First-principles data

Q: What does RPBE//r²SCAN+rVV10 give for tetrakis(tert-butoxo)hafnium adsorbed on (0001)-oriented Ru with a (2×2) superstructure of hcp-bound O (one O per four surface Ru atoms) (slab cell with a surface area of 1.76 nm²) (remark: not checked against measurements; includes a rearrangement of the surface)?
A: The adsorption energy for molecular (undissociated) adsorption, negative if favourable is 3.01 eV.

Task: estimate the rev-vdW-DF2//r²SCAN+rVV10 result for tetrakis(dimethylamido)hafnium adsorbed on a full inhibitor layer of acetic acid (bound by AcOH + OH* → C2H3O2* + H2O; 5.6 per nm²), less one molecule per cell, on Cu2O(100) with 5.6 bridging OH per 100 Å² (model for the native oxide on copper) (slab cell with a surface area of 1.43 nm²) (remark: not checked against measurements).
Answer: adsorption energy for molecular (undissociated) adsorption, negative if favourable -0.39 eV

Q: What does optB88-vdW//r²SCAN+rVV10 give for tricarbonyl(2,3-dimethylbutadiene)ruthenium adsorbed on amorphous Al2O3 bearing 7.2 fluorine atoms per square nanometer (slab cell with a surface area of 1.11 nm²) (remark: not checked against measurements; one patch of a glass that a learned potential made; the slab has a lower form)?
A: The adsorption energy for molecular (undissociated) adsorption, negative if favourable is -1.35 eV.

Task: estimate the optB88-vdW//r²SCAN+rVV10 result for tetrakis(dimethylamido)hafnium adsorbed on a full inhibitor layer of octylphosphonic acid (bound by OctPO3H2 → PC8H18O3* + ½ H2; 5.4 per nm²) on bare W(110) (1.48 nm² cell) (remark: not checked against measurements).
Answer: adsorption energy for molecular (undissociated) adsorption, negative if favourable -0.83 eV

Q: What does rev-vdW-DF2//r²SCAN+rVV10 give for MoO2Cl2 adsorbed on a full inhibitor layer of butanethiol (bound by BuSH → C4H9S* + ½ H2; 5.9 per nm²), less one molecule per cell, on bare Mo(110) surface (slab cell with a surface area of 1.54 nm²) (remark: not checked against measurements; it binds more strongly between the inhibitors; the adsorbed precursor is ionized, so this holds only at about one per cell)?
A: The adsorption energy for molecular (undissociated) adsorption, negative if favourable is -0.75 eV.

Q: What does r²SCAN+rVV10 give for tetrakis(dimethylamido)hafnium adsorbed on a full inhibitor layer of butanethiol (bound by BuSH + OH* → C4H9S* + H2O; 3.8 per nm²) on native-oxide model for ruthenium consisting of a disordered RuO2 layer on Ru(0001) with 3.8 OH per square nanometre (slab cell with a surface area of 1.57 nm²) (remark: not checked against measurements; includes a rearrangement of the surface; its electronic state is in doubt; one patch of a glass that a learned potential made)?
A: The adsorption energy for molecular (undissociated) adsorption, negative if favourable is -1.15 eV.

Task: estimate the optB88-vdW//r²SCAN+rVV10 result for (cyclopentadienyl)tris(dimethylamido)hafnium adsorbed on (101) surface of α-cristobalite SiO2 with an areal chlorine density of 4.9 nm⁻² (slab cell with a surface area of 1.63 nm²) (remark: not checked against measurements).
Answer: adsorption energy for molecular (undissociated) adsorption, negative if favourable -0.84 eV

Q: What does optB88-vdW//r²SCAN+rVV10 give for MoCl5 adsorbed on a full inhibitor layer of benzaldehyde (bound by benzaldehyde → benzaldehyde*; 2.2 per nm²) on bare (100) face of TiN (slab cell with a surface area of 1.78 nm²) (remark: not checked against measurements)?
A: The adsorption energy for molecular (undissociated) adsorption, negative if favourable is -3.83 eV.

Q: What does ωB97M-V//r²SCAN+rVV10 give for tetrakis(dimethylamido)hafnium adsorbed on a full inhibitor layer of benzotriazole (bound by benzotriazole + OH* → C6H4N3* + H2O; 4.2 per nm²), less one molecule per cell, on amorphous HfO2 surface with an OH density of 6.7 nm⁻² (slab cell with a surface area of 1.19 nm²) (remark: not checked against measurements; one patch of a glass that a learned potential made)?
A: The adsorption energy for molecular (undissociated) adsorption, negative if favourable is -0.91 eV.

Task: estimate the optB88-vdW//r²SCAN+rVV10 result for bis(acetylacetonato)dioxomolybdenum adsorbed on bare Cu(111) surface (slab cell with a surface area of 1.48 nm²) (remark: not checked against measurements).
Answer: adsorption energy for molecular (undissociated) adsorption, negative if favourable -1.62 eV

Q: What does ωB97M-V//r²SCAN+rVV10 give for H2 adsorbed on amorphous WO3 with 4.1 OH per nm² (a model of tungsten's native oxide), carrying the product of O-H* + Ru(cymene)(chd) → O-Ru(chd)(cymene·H)* (1.46 nm² cell) (remark: not checked against measurements; one patch of a glass that a learned potential made)?
A: The adsorption energy for molecular (undissociated) adsorption, negative if favourable is -0.07 eV.

Task: estimate the r²SCAN+rVV10 result for MoCl5 adsorbed on a full inhibitor layer of trimethoxy(propyl)silane (bound by Si(nPr)(OMe)3 + H* → SiC5H13O2* + CH4O; 2.3 per nm²), less one molecule per cell, on hydroxylated m-ZrO2(-111), bridging OH coverage 4.5 nm⁻² (slab cell with a surface area of 1.33 nm²) (remark: not checked against measurements).
Answer: adsorption energy for molecular (undissociated) adsorption, negative if favourable -1.62 eV